Computed values

O solute atom at the [1-10]-axis Σ11 symmetric tilt CSL boundary on the (332) plane of fcc Cu (Γ = 1/1.20 atoms/nm²) was studied in RPBE (remark: only its sign in r2SCAN was checked against measurements), where its Rice-Wang change in the work of separation per solute atom (negative if embrittling) (solute at its most stable site on either fracture surface) equals -1.25 eV.
B-doped Σ5 (210)[001] symmetric tilt grain boundary of bcc Mo (Γ = 1/0.89 atoms/nm²) was studied in r2SCAN (remark: only its sign was checked against measurements), where its Rice-Wang change in the work of separation per solute atom (negative if embrittling) (solute at its most stable site on either fracture surface) equals 0.21 eV and its change in the work of separation per area (solute at its most stable site on either fracture surface) equals 0.04 J/m².
Ti at the coincidence interface of Mo(110) with Ti-terminated TiN(111) (one solute atom per 0.98 nm², matched at 14:13 surface cells, rotated by 0.8°, TiN strained by 0.2% and -2.7%) was studied in RPBE (remark: the same calculation in r2SCAN missed its lab check; an idealized interface, with no sites tried inside the TiN), where its Rice-Wang change in the work of separation per solute atom (negative if embrittling) (solute on the Mo fracture surface) equals -0.24 eV.
S substituting for Co at the coincidence interface of B20 CoSi(001) with two sheets of graphene (1 solute atom/0.77 nm², supercell matching 4:15 surface cells, rotation θ = 15°, ε(graphene) = 0.8%, -3%) was studied in RPBE+D4 (remark: the same calculation in r2SCAN missed its lab check; an idealized interface, with no sites tried inside the graphene; the interface was relaxed in a higher electronic state; a lower, rearranged form isn't counted; the host has moments that may be an artifact), where its Rice-Wang change in the work of separation per solute atom (negative if embrittling) (solute on the CoSi fracture surface) equals -0.72 eV.
Within RPBE, F at the coincidence interface of Rh(111) with cubic (3C) SiC(111) terminated by Si (Γ = 1/0.75 atoms/nm², 4:3 interface supercell, twisted by 30°, SiC lattice strained 0.7% and 0.7%) (remark: the same calculation in r2SCAN missed its lab check; an idealized interface, with no sites tried inside the SiC; the conductor would break within itself first) is found to have a Rice-Wang change in the work of separation per solute atom (negative if embrittling) (solute on the Rh fracture surface) of -1.43 eV.
Ti at the (11-21)[1-100] symmetric tilt grain boundary in hcp Ru (one solute atom per 0.84 nm²) was studied in r2SCAN (remark: only its sign was checked against measurements; the host has moments that may be an artifact), where its Rice-Wang change in the work of separation per solute atom (negative if embrittling) (solute left where the cleavage finds it) equals -0.10 eV and its change in the work of separation per area (solute left where the cleavage finds it) equals -0.02 J/m².
Within r²SCAN+rVV10, interstitial C at the coincidence interface of Pnma NiSi(010) with two sheets of graphene (one solute atom per 1.13 nm², matched at 4:21 surface cells, rotated by 12.6°, graphene strained by 2.4% and 1%) (remark: the same calculation in r2SCAN missed its lab check; an idealized interface, with no sites tried inside the graphene) is found to have a Rice-Wang change in the work of separation per solute atom (negative if embrittling) (solute on the graphene fracture surface) of 5.88 eV and a change in the work of separation per area (solute on the graphene fracture surface) of 0.83 J/m².
Within r2SCAN, O at the Mo/β-Si3N4 coincidence phase boundary, (110) plane of Mo against (0001) plane of β-Si3N4 (Γ = 1/1.05 atoms/nm², 15:2 interface supercell, twisted by 19.5°, Si3N4 lattice strained 3.6% and 1.5%) (remark: this method missed its lab check; an idealized interface, with no sites tried inside the Si3N4; the fracture surfaces are metastable; includes a transfer of charge that parted faces wouldn't have) is found to have a Rice-Wang change in the work of separation per solute atom (negative if embrittling) (solute on the Si3N4 fracture surface) of 2.24 eV and a change in the work of separation per area (solute on the Si3N4 fracture surface) of 0.34 J/m².
interstitial F at the Σ5 (310)[001] symmetric tilt grain boundary in θ-CuAl2 (Γ = 1/0.91 atoms/nm²) was studied in RPBE (remark: not checked against measurements), where its Rice-Wang change in the work of separation per solute atom (negative if embrittling) (solute at its most stable site on either fracture surface) equals -1.50 eV.
Cl substituting for Al at the Σ11 (113)[1-10] symmetric tilt grain boundary in L12 Al3Sc (one solute atom per 1.11 nm²) was studied in PBEsol (remark: not checked against measurements), where its Rice-Wang change in the work of separation per solute atom (negative if embrittling) (solute at its most stable site on either fracture surface) equals -2.17 eV.
Within RPBE, W substituting for Al at the Σ5 (310)[001] symmetric tilt grain boundary in CsCl-type RuAl (one solute atom per 0.84 nm²) (remark: not checked against measurements) is found to have a Rice-Wang change in the work of separation per solute atom (negative if embrittling) (solute at its most stable site on either fracture surface) of -0.19 eV.
Within RPBE, interstitial H at the Al3Sc(111)/N-terminated TiN(111) coincidence interface (Γ = 1/0.87 atoms/nm², 1:4 interface supercell, twisted by 0°, TiN lattice strained -3.4% and -3.4%) (remark: the same calculation in r2SCAN missed its lab check; an idealized interface, with no sites tried inside the TiN; the conductor would break within itself first) is found to have a Rice-Wang change in the work of separation per solute atom (negative if embrittling) (solute on the Al3Sc fracture surface) of -0.37 eV.
As substituting for Si at the coincidence interface of tetragonal MoSi2(110) with Ti-terminated TiN(111) (one solute atom per 0.71 nm², matched at 4:9 surface cells, rotated by 0.1°, TiN strained by 0.9% and 0.6%) was studied in r2SCAN (remark: this method missed its lab check; an idealized interface, with no sites tried inside the TiN; the conductor would break within itself first), where its Rice-Wang change in the work of separation per solute atom (negative if embrittling) (solute on the TiN fracture surface) equals -1.65 eV and its change in the work of separation per area (solute on the TiN fracture surface) equals -0.37 J/m².
interstitial F at the coincidence interface of Si-terminated CoSi2(111) with β-Si3N4(0001) (Γ = 1/0.49 atoms/nm², 4:1 interface supercell, twisted by 0°, Si3N4 lattice strained -1.2% and -1.2%) was studied in RPBE (remark: the same calculation in r2SCAN missed its lab check; an idealized interface, with no sites tried inside the Si3N4; the fracture surfaces are metastable; includes a transfer of charge that parted faces wouldn't have), where its Rice-Wang change in the work of separation per solute atom (negative if embrittling) (solute on the Si3N4 fracture surface) equals -2.19 eV.
interstitial H at the Si-terminated CoSi2(111) ∥ N-terminated WC-prototype TaN(0001) coincidence interface (Γ = 1/0.86 atoms/nm², 7:12 interface supercell, twisted by 10.9°, TaN lattice strained -2.2% and -2.2%) was studied in PBEsol (remark: the same calculation in r2SCAN missed its lab check; an idealized interface, with no sites tried inside the TaN; a lower structure may exist; the clean interface may be only metastable; the conductor would break within itself first; the fracture surfaces are metastable), where its Rice-Wang change in the work of separation per solute atom (negative if embrittling) (solute on the TaN fracture surface) equals -1.29 eV.
the C54 TiSi2(001)/Ti-terminated TiN(111) coincidence interface containing interstitial O (1 solute per 1.38 nm², 7:19 surface-cell coincidence, twist 4.2°, TiN strain -3.1% and -3.6%, axes set so that a < b < c) was studied in r2SCAN (remark: this method missed its lab check; an idealized interface, with no sites tried inside the TiN; may not be fully relaxed; the host has moments that may be an artifact; the interface was relaxed in a higher electronic state; the conductor would break within itself first), where its Rice-Wang change in the work of separation per solute atom (negative if embrittling) (solute on the TiN fracture surface) equals -1.69 eV and its change in the work of separation per area (solute on the TiN fracture surface) equals -0.20 J/m².
CoSi2 (fluorite, C1), Σ11 (113)[1-10] symmetric tilt GB, B on Si site (Γ = 1/0.94 atoms/nm²) was studied in RPBE (remark: not checked against measurements; the fracture surfaces are metastable), where its Rice-Wang change in the work of separation per solute atom (negative if embrittling) (solute left where the cleavage finds it) equals 0.61 eV.
Within PBEsol, Hf at the Cu/TiN coincidence phase boundary with (111) planes facing each other and N-terminated TiN (Γ = 1/0.66 atoms/nm², 4:3 interface supercell, twisted by 30°, TiN lattice strained -2.4% and -2.4%) (remark: the same calculation in r2SCAN missed its lab check; an idealized interface, with no sites tried inside the TiN; the two sides sheared, so it depends on the coverage) is found to have a Rice-Wang change in the work of separation per solute atom (negative if embrittling) (solute on the Cu fracture surface) of 2.64 eV.
Within RPBE, Si at the Mo(110)/Ti(0001) coincidence interface (solute coverage 1 atom per 1.05 nm², 15:14 coincidence cell, 0.4° rotation, Ti strained 1.4% and -0.6%) (remark: the same calculation in r2SCAN missed its lab check; an idealized interface, with no sites tried inside the Ti; the partner has distorted; the host has moments that may be an artifact) is found to have a Rice-Wang change in the work of separation per solute atom (negative if embrittling) (solute on the Mo fracture surface) of 0.06 eV.
Within RPBE, N at the coincidence interface of Mo(110) with Ru(0001) (one solute atom per 1.05 nm², matched at 15:16 surface cells, rotated by 24.7°, Ru strained by 3% and 0.9%) (remark: the same calculation in r2SCAN missed its lab check; an idealized interface, with no sites tried inside the Ru) is found to have a Rice-Wang change in the work of separation per solute atom (negative if embrittling) (solute on the Mo fracture surface) of -1.72 eV.
Within r2SCAN, NiSi2 (fluorite, C1), Σ11 (113)[1-10] symmetric tilt GB, Sb on Si site (Γ = 1/0.72 atoms/nm²) (remark: not checked against measurements) is found to have a Rice-Wang change in the work of separation per solute atom (negative if embrittling) (solute left where the cleavage finds it) of -0.74 eV, a change in the work of separation per area (solute left where the cleavage finds it) of -0.16 J/m² and a free-surface segregation energy from a substitutional site in bulk NiSi2 (negative if bound) (solute left where the cleavage finds it) of -2.44 eV.
Ir(111)/Ru(0001) (coherent interface, interfacial solute: C) (solute coverage 1 atom per 0.77 nm², 1:1 coincidence cell, 0° rotation, Ru strained 0.5% and 0.5%) was studied in PBEsol (remark: the same calculation in r2SCAN missed its lab check; an idealized interface, with no sites tried inside the Ru; the conductor would break within itself first), where its Rice-Wang change in the work of separation per solute atom (negative if embrittling) (solute on the Ru fracture surface) equals -2.07 eV.
Within RPBE, RhAl (CsCl prototype), Σ3 (112)[1-10] symmetric tilt grain boundary, Cl on Rh site (Γ = 1/0.87 atoms/nm²) (remark: not checked against measurements) is found to have a Rice-Wang change in the work of separation per solute atom (negative if embrittling) (solute at its most stable site on either fracture surface) of -4.40 eV.
Within RPBE, F at the Ir/β-Si3N4 coincidence phase boundary, (111) plane of Ir against (0001) plane of β-Si3N4 (Γ = 1/1.60 atoms/nm², 25:3 interface supercell, twisted by 30°, Si3N4 lattice strained 3.2% and 3.2%) (remark: the same calculation in r2SCAN missed its lab check; an idealized interface, with no sites tried inside the Si3N4) is found to have a Rice-Wang change in the work of separation per solute atom (negative if embrittling) (solute on the Ir fracture surface) of -0.43 eV.
Within PBEsol, Cl substituting for Ir at the Σ3 (112)[1-10] symmetric tilt grain boundary in CsCl-type IrAl (one solute atom per 0.88 nm²) (remark: not checked against measurements) is found to have a Rice-Wang change in the work of separation per solute atom (negative if embrittling) (solute left where the cleavage finds it) of -4.71 eV.
Within RPBE, chlorine substituted for silicon at the coincidence interface between silicon-terminated CoSi2(111) and titanium (0001) (solute coverage 1 atom per 0.86 nm², 7:12 coincidence cell, 10.9° rotation, Ti strained -2.2% and -2.2%) (remark: the same calculation in r2SCAN missed its lab check; an idealized interface, with no sites tried inside the Ti; the partner has distorted; the fracture surfaces are metastable; the interface was relaxed in a higher electronic state; the conductor would break within itself first) is found to have a Rice-Wang change in the work of separation per solute atom (negative if embrittling) (solute on the CoSi2 fracture surface) of -1.38 eV.
Within RPBE, Zn at the coincidence interface of Cu(111) with bcc Ta(110) (one solute atom per 0.78 nm², matched at 14:10 surface cells, rotated by 10.2°, Ta strained by 3.1% and -2.7%) (remark: the same calculation in r2SCAN missed its lab check; an idealized interface, with no sites tried inside the Ta; the conductor would break within itself first) is found to have a Rice-Wang change in the work of separation per solute atom (negative if embrittling) (solute on the Ta fracture surface) of -0.05 eV.
Within r2SCAN, H segregated at the Σ3 (112)[1-10] symmetric tilt grain boundary in fcc Al (Γ = 1/0.78 atoms/nm²) (remark: only its sign was checked against measurements) is found to have a Rice-Wang change in the work of separation per solute atom (negative if embrittling) (solute left where the cleavage finds it) of -0.40 eV and a change in the work of separation per area (solute left where the cleavage finds it) of -0.08 J/m².
interstitial F at the coincidence interface of C54 TiSi2(001) with two sheets of graphene (one solute atom per 0.59 nm², matched at 1:4 surface cells, rotated by 0.1°, graphene strained by -2.8% and -3.4%, with a the shortest axis and c the longest) was studied in RPBE+D4 (remark: the same calculation in r2SCAN missed its lab check; an idealized interface, with no sites tried inside the graphene), where its Rice-Wang change in the work of separation per solute atom (negative if embrittling) (solute on the TiSi2 fracture surface) equals -1.06 eV.
Within r2SCAN, S segregant at the O-terminated Mo(110)/SiO2(0001) coincidence interface (SiO2 as α-quartz) (Γ = 1/1.19 atoms/nm², 17:6 interface supercell, twisted by 4.7°, SiO2 lattice strained -0.9% and -4.3%) (remark: this method missed its lab check; an idealized interface, with no sites tried inside the SiO2; the partner has distorted; the conductor would break within itself first; the fracture surfaces are metastable; the bare oxygen-rich face may have a lower form) is found to have a Rice-Wang change in the work of separation per solute atom (negative if embrittling) (solute on the Mo fracture surface) of -2.28 eV and a change in the work of separation per area (solute on the Mo fracture surface) of -0.31 J/m².
Within PBEsol, Rh(111)/Ru(0001) (coherent interface, interfacial solute: B) (solute coverage 1 atom per 0.75 nm², 1:1 coincidence cell, 0° rotation, Ru strained -0.6% and -0.6%) (remark: the same calculation in r2SCAN missed its lab check; an idealized interface, with no sites tried inside the Ru; the conductor would break within itself first) is found to have a Rice-Wang change in the work of separation per solute atom (negative if embrittling) (solute on the Rh fracture surface) of -0.26 eV.
Within PBEsol, S substituting for Al at the coincidence interface of RuAl(110) with Ti-terminated TiN(111) (one solute atom per 1.64 nm², matched at 13:21 surface cells, rotated by 11.3°, TiN strained by 1.7% and -1.2%) (remark: the same calculation in r2SCAN missed its lab check; an idealized interface, with no sites tried inside the TiN; the conductor would break within itself first) is found to have a Rice-Wang change in the work of separation per solute atom (negative if embrittling) (solute on the TiN fracture surface) of -0.08 eV.